Computed values

| Formula | Space group | Case | Functional | EA [eV] |
|---|---|---|---|---|
| lithium calcium antimonide (LiCaSb) | Pnma, orthorhombic | (001) surface, 8.2 Å film | DFT-LDA | 2.19 |
| YSO(110) | Cmce, orthorhombic | 10.2 Å film | HISS+SOC | 1.79 |
| Ba2TbSbO6(110) | Fm-3m, cubic | 6.0 Å film | r2SCAN meta-GGA | 2.84 |
| magnesium cadmium sulfide (MgCd2S3) | - | film, in (10-10) orientation,, about 10 Å thick ({211} on the underlying cubic axes), with Hg for the outermost Cd | DFT-LDA | 5.24 |